Calculated properties

Within PET-MAD-S 1.6 (machine-learned potential), Pb substituting for Al in GaAl2BP4 [Amm2] (1 in 8) is found to have a substitution energy of 2.36 eV. Within OFR2, a (100)-oriented Pt₂Ni₅Ga₂ surface [C2/m, no. 12] (10.5 Å slab) is found to have a density of states within about 0.2 eV of the Fermi level of 1.334 states/eV per atom. Within DFT-r2SCAN, substitutional hafnium on the molybdenum site (Hf_Mo) in VMoO₅ [P4/n, no. 85] (1 in every 4 substituted) is found to have a density of states within about 0.4 eV of the Fermi level of 0.149 states/eV per atom, a spin polarisation near the Fermi level of 85.55 %, a net spin moment of the cell of 2 μB and a largest spin moment on one atom of 0.357 μB. a (010)-oriented Zr₂Ti₃N₅ surface [Immm, no. 71] (6.6 Å slab) was studied in DFT-r2SCAN, where its work function equals 2.48 eV. Cs₂CdGeSO₃ [P1, no. 1] was studied in DFT-HSE06, where its energy of mixing from Cs2CdGeO4 and Cs2CdGeS4 in the I-4 structure equals 3.837 meV/atom. The (010) surface of CrCoP [Pnma] (5.2 Å film) was studied in DFT-PBEsol, where its surface energy equals 2.68 J/m². Within DFT-HSE06, a neutral vacant fluorine site (Va_F) in RbFeGaF₆ [P312, no. 149] (27-site supercell) is found to have a theoretical widest gap near the Fermi level of 2.122 eV, a theoretical gap between filled and empty levels of 0.266 eV, a net spin moment of the cell of 13 μB and a largest spin moment on one atom of 3.749 μB. The (010) surface of AgMnO4 [P21/c] (8.3 Å film) was studied in r²SCAN+rVV10, where its theoretical band gap equals 0.97 eV.